Compound, Space group, Theory, Result
As2Cu2Sr, "I4/mmm, No. 139", r²SCAN+rVV10, volumetric mass density 6.47 g/cm3; decomposition energy (negative if stable) 14 meV per atom; cohesive energy per atom 3.87 eV per atom; DOS at the Fermi level 0.35 per eV per atom
Ruddlesden-Popper Sr3Mo2O7, I4/mmm, r2SCAN, volumetric mass density 5.79 g/cm3; decomposition energy (negative if stable) 1 meV per atom; cohesive energy per atom 5.75 eV per atom; DOS at the Fermi level 0.38 per eV per atom
GeMnRu, "C2/m, No. 12", r2SCAN, volumetric mass density 9.10 g/cm3; decomposition energy (negative if stable) 45 meV per atom; cohesive energy per atom 4.72 eV per atom; DOS at the Fermi level 0.39 per eV per atom
BiErO3, "R3c, No. 161", HSE06, volumetric mass density 8.83 g/cm3; decomposition energy (negative if stable) 45 meV per atom
Mg2RuSi, "P63/mmc, No. 194", r²SCAN+rVV10, volumetric mass density 4.41 g/cm3; decomposition energy (negative if stable) 52 meV per atom; cohesive energy per atom 4.11 eV per atom; DOS at the Fermi level 0.59 per eV per atom
B3Fe5, "I4/mcm, No. 140", r2SCAN, volumetric mass density 7.21 g/cm3; decomposition energy (negative if stable) 11 meV per atom; cohesive energy per atom 5.47 eV per atom; DOS at the Fermi level 0.46 per eV per atom
Hf2Si2Ta, "P4/mbm, No. 127", r2SCAN, volumetric mass density 11.54 g/cm3; decomposition energy (negative if stable) -27 meV per atom; cohesive energy per atom 6.84 eV per atom; DOS at the Fermi level 0.31 per eV per atom
Al5Ni2Sr, "Immm, No. 71", r2SCAN, volumetric mass density 4.06 g/cm3; decomposition energy (negative if stable) 2 meV per atom; cohesive energy per atom 4.14 eV per atom; DOS at the Fermi level 0.31 per eV per atom